orthorhombic cesium nitrate (Pmmn) / r²SCAN+rVV10 / shear modulus G 12 GPa / E-modulus 32 GPa
MgSiTeO6 (P-31c) / r2SCAN / computed band gap E$_{g}$ 4.09 eV
tetragonal ReLa$_{2}$O$_{5}$ (I4/m) / HSE06 / computed E$_{g}$ (direct) 2.15 eV / computed band gap with SOC 1.99 eV
cubic MnAcO$_{3}$ (Pm$\bar{3}$m) / r2SCAN / maximum local moment m$_{max}$ 3.39 Bohr magnetons / volume magnetization μ$_{0M}$ 0.75 T / magnitude of the spin polarization at the Fermi level 100 % / energy advantage of parallel spin alignment over the best alternative arrangement 31 meV per magnetic atom
Ba3V2O8 (R-3m) / r²SCAN+rVV10, harmonic / min. cell-doubling phonon freq. (r2SCAN, imaginary as negative) 32 1/cm / highest q = 0 phonon frequency from the analytic part of the r2SCAN dynamical matrix 875 1/cm / minimum optical phonon frequency at q = 0 (r2SCAN, imaginary given as negative) 44 1/cm / average phonon frequency ⟨ω⟩ calculated with r2SCAN 335 1/cm / zero-point energy E$_{ZP}$ from r2SCAN phonons 62.3 meV/atom / ω$_{upper}$/ω$_{lower}$ of the lowest phonon gap (r2SCAN, 1 if none) 1.34
LaRhSi (P213) / anisotropic Eliashberg theory in r²SCAN / Tc within anisotropic Migdal-Eliashberg theory at the r2SCAN level 0.0 K [observed: superconducting temperature 4.35 K (cubic)]
tetragonal Al$_{5}$CoFe$_{4}$ (P4/mmm) / r2SCAN / magnetization M 0.00 Bohr magnetons per atom
rhombohedral Ge$_{2}$Se$_{3}$ (R$\bar{3}$m) / r2SCAN / E$_{form}$ -0.18 eV atom⁻¹
orthorhombic Al$_{2}$InN$_{3}$ (Cmc2$_{1}$) / HSEsol / ε$_{∞}$ 4.84 / min. optical phonon freq. (Γ point) 134 1/cm / wavenumber of the highest vibrational mode at the Brillouin zone center with TO–LO splitting 864 1/cm
cubic gadolinium titanate (Fd$\bar{3}$m), gap: HSE06 / r²SCAN with the gap of HSE06, with independent particles / thickness for OD 3 at 193 nm 123 nm / n (film, λ = 193 nm) 2.05 / extinction coefficient k of the film at 193 nm 0.85
orthorhombic ordered V$_{5}$Ge$_{1.5}$Si$_{1.5}$ (Fmm2) / r2SCAN / bulk elastic modulus 156 GPa
monoclinic iridium diphosphide (P2$_{1}$/c) / r²SCAN+U+rVV10 / magnetization M 0.00 Bohr magnetons per atom
Zr(SO4)2 (Pnma) / r2SCAN / mass density 3.63 g/cm3 / formation energy ΔE$_{cp}$ relative to the most competing phases -108 meV/atom / atomisation energy per atom 5.16 eV atom⁻¹ [observed: density 3.71 g/cm³ (α, single crystal, direct density measurement)]
trigonal GeAs$_{4}$Te$_{7}$ (P$\bar{3}$m1) / vdW-DF-cx / mass density 6.48 g/cm3 / formation energy ΔE$_{cp}$ relative to the most competing phases 0 meV/atom
monoclinic BiNa$_{5}$O$_{5}$ (C2/m) / r²SCAN, from the elastic constants / polycrystalline P-wave velocity V$_{P}$ 5.30 km s⁻¹ / polycrystalline shear wave velocity v$_{s}$ 3.11 km s⁻¹ / Debye temperature θ$_{D}$ calculated from elastic constants 425 K
triclinic Au$_{2}$CuAsO$_{4}$ (P1), temperature: 300 / PET-OMAD, anharmonic (SCPH), static frequency at 300 K, on a structure that the potential relaxed and DFT didn't / static frequency of the lowest-lying zone-centre optic mode at room temperature by SCPH with a machine-learning interatomic potential 49 1/cm
triclinic TiMg$_{4}$N$_{4}$ (P$\bar{1}$) / r2SCAN / atomic volume 11.9 Å³ per atom
tetragonal AlHg$_{2}$CuS$_{4}$ (I$\bar{4}$) / ensemble Monte Carlo (on r²SCAN's valleys corrected by HSE06) / transient electron drift velocity averaged over the initial 50 nm at 100 kV/cm 2.71 10⁷ cm/s / electron drift velocity at 100 kV/cm 1.12 10⁷ cm/s
rhombohedral ThCeN$_{2}$ (R$\bar{3}$m) / r2SCAN (remark: the magnetic order is undecided) / maximum local moment m$_{max}$ 0.71 Bohr magnetons / volume magnetization μ$_{0M}$ 0.00 T / magnitude of the spin polarization at the Fermi level 0.00 % / energy advantage of parallel spin alignment over the best alternative arrangement -4 meV per magnetic atom
tetragonal RuSrB (P4/nmm) / linear response in r²SCAN / electron-phonon coupling constant 0.34
tetragonal SnAl$_{2}$Te (I$\bar{4}$2d) / HSEsol / E$_{form}$ -0.16 eV atom⁻¹
monoclinic Fe$_{2}$Bi$_{5}$O$_{12}$ (C2/m) / r²SCAN+U / atomic volume 13.6 Å³ per atom
Cu2MgSnSe4 (I-42m), temperature: 300 / Boltzmann equation in r²SCAN+rVV10 / isotropic average of the lattice thermal conductivity tensor at room temperature (Boltzmann transport, r2SCAN meta-GGA) 4.67 W/(m K) / smallest principal value of the lattice thermal conductivity tensor at room temperature from the Boltzmann transport equation with r²SCAN 4.11 W/(m K) / anisotropy factor κ$_{lat}$(max)/κ$_{lat}$(min) at room temperature from the BTE with the r2SCAN meta-GGA 1.21 / mean phonon Γ/ω (r2SCAN+vdW, 300 K) 2.7 %
tetragonal HfSc$_{4}$N$_{5}$(110) surface (I4/mmm) / r2SCAN / surface energy σ 1.47 J m-2